DFT results

crystal & symmetry & system & theory & paramagnetic DMFT energy gap in a low-energy model of the frontier bands [eV] & screened local moment along a single axis in paramagnetic frontier-band DMFT [μ_B] \\
\hline
CaNiO6Si2 & C2/c & bands: r2scan, kelvin: 600 & r2SCAN+DMFT on the frontier bands at 600 K, paramagnetic & 6.5 & 2 \\
CaO2V & R-3m & bands: r2scan, kelvin: 600 & r2SCAN+DMFT on the frontier bands at 600 K, paramagnetic & 3.8 & 3 \\